First-principles data

VMoO2 (No. 164), (10-10) face, 4.7-Å-thick slab by DFT (PBEsol) (remark: doubtful: it includes the strain energy of another functional's geometry) => surface energy σ 0.16 J m-2
ordered Ta0.5Nb0.5N (No. 187), (11-20) face, 5.9-Å-thick slab by r2SCAN+SOC (remark: doubtful: it includes the strain energy of another functional's geometry) => surface energy σ 2.78 J m-2